Computed values

HfZr2PtAu2Al3 [Amm2], Ni substituting for Au, 1 in 8 | DFT (r2SCAN) | DOS within ~0.4 eV of EF: 0.402 states/eV per atom
LaRuSn3 [I4mm], (100) surface, 7.1 Å film | DFT (r2SCAN) | theoretical energy gap: 0.00 eV; vs measured: bulk LaRuSn3 (Pr3Rh4Sn13 type, Pm-3n): band gap 0 eV (a metal, no gap)
YAuO₂ [R-3m], (11-20) facet, 12.4 Å thin film | DFT (r2SCAN) | mean NN distance: 2.063 Å | slab thickness d between the centres of the outermost atoms: 10.45 Å | shortest interatomic distance: 2.000 Å
A15 V3Sn [Pm-3n] | PBEsol+DMFT | largest lasting magnetic moment of any d shell in the paramagnetic regime: 0.400 μB | maximum instantaneous local moment of a d shell: 1.961 μB | quasiparticle mass renormalisation: 1.429
Sc4Ru2GaSn [R-3m], neutral Sc-on-Ga antisite, 32-atom cell | DFT (r2SCAN) | average nearest-neighbor outward relaxation at the defect site: 0.075 Å | greatest distance moved by any host atom: 0.076 Å
ordered Cs₀.₅Rb₀.₅Na₂As₀.₂₅P₀.₇₅ [Fmm2] | r2SCAN+D3(BJ) (remark: doubtful: it includes the strain energy of another functional's geometry) | ΔH_mix relative to CsRbNa₄As₂ (Pmm2) and CsRbNa₄P₂ (Pmm2): -0.528 meV/atom
Sc₂ZnAl₂ [P4/mbm], (100) facet, 13.1 Å thin film | SG4 | vacuum work function: 3.47 eV
Gd₂SiO₅ [P2₁/c], fluorine at the oxygen position (F_O) (site 2 of 5), site fraction 1/20 | hybrid DFT (HSE06) (remark: doubtful) | net spin magnetisation per cell: 56.5 μB | largest local magnetic moment (spin contribution): 6.898 μB
ordered Ta₀.₅Nb₀.₅C [R3m], (11-20) facet, 9.3 Å thin film | hybrid DFT (HSE06) | vacuum work function: 3.91 eV
RhBi2 [P21/c], (001) surface, 6.2 Å film | r2SCAN+D3(BJ)-ATM | surface energy per unit area: 0.47 J/m^2
CsAgTeCl₆ [P312], (11-20) facet, 6.9 Å thin film | DFT (LDA) (remark: doubtful: it includes the strain energy of another functional's geometry) | surface energy per unit area: 0.23 J/m^2
NiTe₂V₂O₁₀ [P-1], neutral vacancy on the oxygen sublattice (v_O) (next to 1 Te and 2 V), 30-atom supercell | MS1 | net spin magnetisation per cell: 4 μB | largest local magnetic moment (spin contribution): 1.638 μB